First-principles data

With r²SCAN, we obtain for CaCu3Ga2Ru2O12 in Pn-3 a magnetisation of 0.18 T. Calculations on VMn$_2$Co$_3$ in Cmmm, No. 65 with r²SCAN yield a magnetisation of 1.62 T and a spin polarisation at Fermi level of 73 %. Calculations on Cs$_3$Pu$_3$SnS$_8$ in R$\bar{3}$m, No. 166 with r2SCAN+rVV10 yield a magnetisation of 0.36 T and a spin polarisation at Fermi level of 84 %. With r2SCAN+U, we obtain for U$_6$O$_{11}$ in Cm, No. 8 a magnetisation of 0.65 T. Calculations on Mn$_4$Co$_3$Pt in Pmmm, No. 47 with r²SCAN yield a magnetisation of 2.00 T and a spin polarisation at Fermi level of 84 %. Calculations on Ac$_2$MnPuS$_6$ in R$\bar{3}$, No. 148 with r²SCAN yield a magnetisation of 0.42 T. With r²SCAN, we obtain for Ag3Pb4F12 in Im-3 a magnetisation of 0.032 T and a spin polarisation at Fermi level of -100 %. With r2SCAN+U, we obtain for FrNiFeF6 in Imma a magnetisation of 0.25 T.